First-principles data

crystal	symmetry	functional	theoretical blueshift of the absorption onset from the bandgap [eV]	direct optical absorption onset E$_{onset}$ at 10 μm⁻¹ [eV]	linear absorption coefficient (direct transitions, 589 nm) [per μm]	ideal solar cell efficiency for a 0.5 μm thick absorber with direct absorption only [%]
ULiCsP$_{2}$S$_{8}$	R-3c	r2SCAN+rVV10 shifted to the HSE06 gap	0.16	3.63	0.00	4.9
C$_{26}$H$_{20}$N$_{2}$O$_{2}$S$_{4}$	P-1	r2SCAN+rVV10 shifted to the HSE06 gap	0.14	2.18	1.4	13.6
TiBr$_{2}$F	Immm	r2SCAN+U+rVV10 shifted to the HSE06 gap	0.95	3.84	0.00	2.2
TlNaS$_{3}$	Cm	r2SCAN+rVV10 shifted to the HSE06 gap	0.20	2.31	0.00	17.7
orthorhombic K2ZnPo2	Ibam	r2SCAN+rVV10 shifted to the HSE06 gap	0.05	2.77	1.2	20.2
V$_{3}$SrO$_{8}$	C2/m	r2SCAN+U shifted to the HSE06 gap	0.35	4.31	0.00	3.7
SnCuYSe$_{3}$	P2$_{1}$/m	r2SCAN shifted to the HSE06 gap	0.51	2.85	0.00	12.1
RuHg$_{2}$KCl$_{8}$	P-1	r2SCAN+rVV10 shifted to the HSE06 gap	0.01	3.85	0.00	5.2